compound  symmetry  case  functional  remark  result
thermal ALD of CoSi2 on Co/Si-terminated CoSi2(110) from Co(acac)3, then SiH4  -  doses: 10 Pa for 2 s then 100 Pa for 10 s, with 5 s purges, acac: acetylacetonate  a mean-field microkinetic model on rev-vdW-DF2 (worse than guessing on published processes)  this model missed its lab check; the model has no sink for the precursor's carbon, so any that stays limits growth; no growth of CoSi2, with solid SiC favoured; that may be false, as this functional puts deposition too far uphill  net Co GPC at 200 °C 0.00 atoms/nm²; net Si GPC at 200 °C 0.00 atoms/nm²; net Co GPC at 300 °C 0.00 atoms/nm²; net Si GPC at 300 °C 0.00 atoms/nm²; net Co GPC at 400 °C 0.00 atoms/nm²; net Si GPC at 400 °C 0.00 atoms/nm²
amorphous gallium zinc oxide with an atomic Ga:Zn ratio of 2:1  -  O atom (bonded to 2 Ga and 1 Zn; 3.95 Å from the defect) at an O vacancy (charge +2; the missing O was bonded to 2 Ga and 1 Zn; nearest metals Zn at 1.9 Å, Ga at 2.5 Å, Ga at 2.8 Å, Ga at 2.8 Å and Ga at 3.2 Å)  r2SCAN  not checked against measurements; a learned potential made the glass; without the cell's charged background, about 0.2 eV higher per unit of positive charge; with the core hole its sign may differ  initial-state O 1s core-level binding energy shift relative to the O average in the defect-free film -0.11 eV; initial-state O 1s core-level binding energy shift relative to the same atom in the defect-free structure 0.10 eV
cyclo[CCHCH2CH2CHCHCH2CH]* + O* → cyclo[CCH2CH2CHCCHCH2CH]* + OH* on Pt(111)  -  -  rev-vdW-DF2  -  transition-state C–H bond length for the bond being broken 1.39 Å; forming H-O bond distance at the TS 1.28 Å; magnitude of the imaginary frequency at the transition state in the rigid-slab approximation 1560 cm^-1; net Bader charge of the adsorbate at the transition state -0.49 e; ΔZPE‡ (forward) -0.19 eV
4H-silicon carbide  -  niobium at the silicon position, 4H polytype, charge -1, spin 1, on the quasi-cubic site of Si, about C3v symmetry, nucleus: Si with 4 C at 1.88 to 1.90 Å, 4.52 Å from the atom with the most spin, mean of 3 alike  HSE06  the isotropic part lacks core polarization  Si-29 contact hyperfine constant -2.69 MHz; axial spin-dipolar term b of the ²⁹Si A-tensor (A∥ = a_iso + 2b) -0.12 MHz
PtCl2(CO)2(ads) → PtCl(CO)2(ads) + Cl(ads) on Si-terminated PtSi(011), axes b < a < c, at an Si precoverage of 15.8 nm⁻²  -  1.58 nm² cell  RPBE//rev-vdW-DF2  the surface itself rearranges; an adsorbed state may be short-lived; the barrier may be too high, as the path starts above the reactants' lowest state; the saddle has no imaginary mode on a rigid slab; the search may have missed a lower arrangement of the layer; the saddle is mainly another motion than the bond's breaking  intrinsic activation energy of the surface step, from the adsorbed reactant 0.30 eV
MoBr3 adsorbate on the Si termination of hexagonal MoSi2(10-11)  -  -  optB88-vdW//rev-vdW-DF2  the same calculation in rev-vdW-DF2 missed its lab check on binding energies; the surface itself rearranges; some starts fell apart, so it may be short-lived  G_ads (harmonic), 10 Pa, 200 °C -2.48 eV; G_ads (harmonic), 10 Pa, 300 °C -2.18 eV; G_ads (harmonic), 10 Pa, 400 °C -1.88 eV
low-density amorphous InGaZnO4 (5.53 g/cm³)  -  O atom (of a hydroxyl; neighbours Zn at 2.05 Å (which has 4 O), In at 2.12 Å (5 O); H at 0.967 Å; 0.97 Å from the defect) at interstitial H (charge +1; as a hydroxyl; nearest metals In at 2.5 Å, Zn at 2.6 Å, Zn at 2.8 Å, Ga at 2.9 Å and Zn at 3.2 Å)  r2SCAN with a full core hole  such values missed their lab check; a learned potential made the glass  defect-induced shift of the same atom's O K-edge onset 2.15 eV; change in oxygen K-edge X-ray absorption centroid energy from that of the same atom without the defect 0.74 eV
bulk ZnSe (F-43m) in which 1.56% of the zinc sites are occupied by lithium (impurity density 3.4×10²⁰ cm⁻³)  -  periodic array of neutral dopants, at the undoped r2SCAN lattice  r2SCAN  not checked against measurements  mean normal strain (ε_xx + ε_yy + ε_zz)/3 on freeing the cell -0.015 %; lattice strain Δa/a_0 normalised by the number of dopant atoms per unit volume -0.43 Å^3; calculated ΔE_g from dopant-induced strain only 0.002 eV
TiCl/Al3Ti(110) (Al termination, Al(CH3) precoverage 5.7 nm⁻²)  -  1.4 nm² cell  rev-vdW-DF2  the layer has a lower arrangement that the search missed; the search may have missed a lower arrangement of the layer  sum of net atomic Bader charges over the adsorbate 0.15 e; Δφ on adsorption -0.11 eV; largest harmonic frequency of the adsorbed species 305 cm^-1
gas-phase Rh(CH2CHCH2)(CO)2 + H2S → RhH(CH2CHCH2)(SH)(CO)2 oxidative addition transition state  -  singlet path  ωB97X-D3(BJ)  -  imaginary-mode wavenumber (magnitude) 688 cm^-1; Hirshfeld charge of the first reactant fragment 0.16 e
interstitial K in amorphous TaC  -  relaxed from the largest voids, mean over sites  r2SCAN  this method missed its lab check; a learned potential made the glass; an estimate, as the glass settled further at some sites; the glass settled further at some sites; other atoms move most in some hops; single hops understate the barrier to diffusion  solution energy at the saddle point of the lowest-barrier hop, relative to bulk K 4.48 eV
C  Fd-3m  O on C's site next to O on C's site, charge -1, spin 1/2, about Cs symmetry, nucleus: C with 3 C at 1.46 to 1.47 Å, 4.36 Å from the atom with the most spin  HSE06  -  isotropic ¹³C hyperfine coupling constant 19.2 MHz; dipolar ¹³C hyperfine coupling constant T (A∥ = a_iso + 2T) 6.23 MHz; Voronoi atomic spin population ρ 0.051 electrons; s-projected spin magnetization within the atom's PAW sphere 0.004 electrons; site-projected net spin of p character (PAW sphere) 0.033 electrons
gaseous Ge(SiMe3)Cl3  -  name: trichloro(trimethylsilyl)germane  G0W0@ωB97X-D3(BJ)//ωB97X-D3(BJ)  -  binding energy of the occupied level numbered 7 from the HOMO, degenerate sets counted once 14.2 eV; binding energy of the occupied level numbered 8 from the HOMO, degenerate sets counted once 14.6 eV; binding energy of the occupied level numbered 9 from the HOMO, degenerate sets counted once 15.1 eV; binding energy of the occupied level numbered 10 from the HOMO, degenerate sets counted once 16.1 eV; binding energy of the occupied level numbered 11 from the HOMO, degenerate sets counted once 18.0 eV
reaction Al(CH3CH(CH2)CH3)2(N(CH3)2)* → Al(CH3CH(CH2)CH3)(N(CH3)2)* + CH3CH(CH2)CH3* on Al-terminated D023-ZrAl3(110)  -  -  rev-vdW-DF2  this method puts whole depositions too far uphill  Δ_rE for separately adsorbed species -0.42 eV
reaction 2 Ni(CO)4(g) + 3/2 [Al(CH3)3]2(g) → Ni2Al3(s) + 9/2 C2H6(g) + 8 CO(g)  -  -  r2SCAN+rVV10//rev-vdW-DF2  this method missed its lab check, putting depositions too far uphill  ZPE-uncorrected reaction energy (electronic energies only) 1.54 eV; free energy of reaction, ΔG_r, at 200 °C and a partial pressure of 1 bar for each gas -3.80 eV; free energy of reaction, ΔG_r, at 300 °C and a partial pressure of 1 bar for each gas -4.88 eV; free energy of reaction, ΔG_r, at 400 °C and a partial pressure of 1 bar for each gas -5.92 eV
extra H atom at an interstitial site near the amorphous Al2O3/amorphous SiO2 interface  -  3.6 Å into the amorphous SiO2 from interface 1, bonded to 1 O at charge +1, bonded to 1 Si at charge -1, Fermi level at the VBM of amorphous Al2O3, against H2 molecules  HISS  one site in one model; not checked against measurements  formation energy of the 0 charge state 2.28 eV
Si0.5Ge0.5(100) with every Si–Ge dimer saturated by OH (on Si) and H (on Ge), adjacent dimers in a row oppositely oriented  -  Ru atom (bonded to 4 O) of intact adsorbed RuO4, coverage 0.82 per nm²  HSE06 ΔSCF on r2SCAN+rVV10 geometries  not checked against measurements; one random arrangement of the alloy; at best metastable, as a reacted form is lower; a bond of the surface opens; less sure, as electrons probably drifted into a level that the hole pulls down; less sure for a transition metal in a compound  Ru 3d5/2 core-level shift with respect to Ru bound to 4 O atoms in gaseous RuO4 -7.09 eV
bare TiN(100)  -  Si atom (bonded to 3 H and N, and to N of the surface) of intact adsorbed SiH3(NMe2), coverage 0.86 per nm²  r2SCAN+rVV10  -  shortest Si-H bond distance 1.52 Å; largest bonded Si–H distance 1.63 Å; bond length d(Si-N) 1.80 Å; d(Si–N_surf) 1.75 Å; z coordinate relative to the highest non-hydrogen atom of the slab without adsorbate 1.7 Å
dissociation of adsorbed CH3OH into adsorbed CH3O and H on the Rh(211) surface precovered with 1.7 MeCp ligands per nm²  -  1.78 nm² cell  harmonic transition-state theory on RPBE//rev-vdW-DF2  the layer has a lower arrangement that the search missed  log10 of the forward rate constant in s⁻¹ at 200 °C 7.2; log10 of the forward rate constant in s⁻¹ at 300 °C 8.2; log10 of the forward rate constant in s⁻¹ at 400 °C 8.9; log₁₀(k_−1/s⁻¹), reverse step, per site with θ = 1 for each reacting adsorbate, T = 300 °C 3.8
(101)-oriented α-cristobalite SiO2 with a single-silanol surface concentration of 4.9 × 10¹⁴ cm⁻²  -  intact adsorbed SnCl2, coverage 0.61 per nm²  r2SCAN on r2SCAN+rVV10 geometries  -  adsorption-induced vacuum level shift ΔE_vac (relative to the surface without adsorbate) -0.02 eV
[FeBr(H2O)5]+ (solvent: water)  -  octahedral, quintet  B3LYP-D4/C-PCM with no outer waters  -  Fe–Br bond length 2.530 Å; length of the shortest Fe–OH₂ bond 2.181 Å; length of the longest iron–water bond 2.222 Å
V_O–2F complex near the a-Al2O3/β-Ga2O3(-201) interface  -  0.7 Å into the amorphous Al2O3 from interface 2  HISS  one site in one model; a lower structure may be missing; includes a wider rearrangement of the stack; not checked against measurements  binding energy (positive if bound) relative to 2 free F atoms (Fermi level at the VBM of β-Ga2O3) 3.95 eV; binding energy (positive if bound) relative to 2 free F atoms (Fermi level at mid-gap of β-Ga2O3) 7.83 eV
Ta on the Cu site at the (112)[1-10] symmetric tilt grain boundary in θ-CuAl2  -  one solute atom per 0.83 nm²  PBEsol  not checked against measurements; may depend strongly on the coverage; the fracture surfaces are metastable  solute-induced change in the work of separation per solute atom in the Rice-Wang model, lowest-energy site on either fracture surface (negative = embrittling) 0.12 eV
bulk GaP (F-43m) in which 3.12% of the phosphorus sites are occupied by tellurium (impurity density 7.7×10²⁰ cm⁻³)  -  periodic array of neutral dopants, at the undoped r2SCAN lattice, no spin-orbit coupling  LAK on r2SCAN geometries  not checked against measurements; the sampled k-points may miss some valleys  Fermi level relative to the conduction band minimum of the undoped host at the same electron concentration with a jellium background 0.211 eV